First-principles data

Crystal; Theory; Remark; Segregation energy relative to the same defect in bulk NiAl (negative = favourable) [eV]
diffusion of the interstitial C along the Σ3 (111)[1-10] symmetric tilt grain boundary in CsCl-type NiAl; RPBE; not checked against measurements; -1.14